orthorhombic intermetallic CoPtNi (space group Imm2) by optB88-vdW => magnetization M 0.91 μB per atom
monoclinic intermetallic Fe2Co5 (space group C2/m) by r²SCAN => magnetization M 2.08 μB per atom
monoclinic SbVSe4 (space group P2/m), two-dimensional crystal, 1 layer by PBE+D3(BJ) (remark: doubtful: the cell's symmetry or starting geometry may have kept it from a lower structure) => magnetization M 0.13 μB per atom
monoclinic iron cobalt oxide FeCoO4 (space group P2/m), two-dimensional crystal, 1 layer by HSE => magnetization M 0.50 μB per atom
tetragonal intermetallic AuCuFe2Bi2 (space group P-4m2), (001) surface plane, 15.2 Å film by GGA-PBE => magnetization M 0.87 μB per atom
cubic MoOS (space group F-43m), (110) surface plane, 7.8 Å film by GGA-PBE (remark: doubtful: the cells may differ in a second way, such as a distortion that only some of them made, so their differences needn't come from the stated change) => magnetization M 0.20 μB per atom
bcc Fe (space group Im-3m) by LDA (VWN) => magnetization M 2.14 μB per atom; vs experiment: saturation moment per atom 2.221 μB (extrapolated to 0 K)
rutile VO2, (100) surface plane, 11.5 Å film by DFT-LDA => magnetization M 0.33 μB per atom
tetragonal intermetallic MnNiZn2 (space group P4/mmm), (110) surface plane, 3.7 Å film by DFT-LDA => magnetization M 0.79 μB per atom
orthorhombic VOF (space group Pmmn) by DFT-LDA => magnetization M 0.67 μB per atom
orthorhombic Cu2MnSiS4 (space group Pmn2_1) by DFT-LDA => magnetization M 0.62 μB per atom
rhombohedral intermetallic RuCo (space group R-3m), (11-20) surface plane, 6.5 Å film by GGA-PBEsol (remark: not the ground state; doubtful) => magnetization M 0.72 μB per atom
hexagonal intermetallic CoCu (space group P-6m2), (11-20) surface plane, 6.1 Å film by GGA-PBEsol => magnetization M 0.87 μB per atom
orthorhombic manganese cobalt silicide MnCoSi (space group Pnma), (100) surface plane, 8.4 Å film by BLYP => magnetization M 1.25 μB per atom
orthorhombic cobalt boride Co3B (space group Pnma) by optB86b-vdW => magnetization M 0.82 μB per atom; vs experiment: saturation moment per atom 0.833 μB (Fe3C type)
tetragonal intermetallic Fe2PtNi3 (space group P4/mmm) by WC => magnetization M 1.25 μB per atom
D019 MoCo3 by RPBE => magnetization M 0.24 μB per atom
orthorhombic hafnium cobalt iridium silicide HfCoIrSi2 (space group Cmme), (110) surface plane, 9.5 Å film by WC => magnetization M 0.00 μB per atom
monoclinic H4MnO2BrCl (space group Cm) by HSE => magnetization M 0.56 μB per atom
orthorhombic intermetallic AlRhCo2 (space group Pmmm) by DFT-LDA => magnetization M 0.00 μB per atom
tetragonal iron ruthenium zinc germanide Fe3RuZn2Ge2 (space group I4mm) by GGA-PBE => magnetization M 0.35 μB per atom
L10 MnGa, (110) surface plane, 11.3 Å film by GGA-PBEsol => magnetization M 1.29 μB per atom
rhombohedral magnesium copper oxide MgCuO3 (space group R-3) by PBE+D3 => magnetization M 0.20 μB per atom
rhombohedral manganese nickel telluride MnNiTe2 (space group R-3m), (11-20) surface plane, 3.8 Å film by GGA-PBEsol (remark: doubtful) => magnetization M 0.75 μB per atom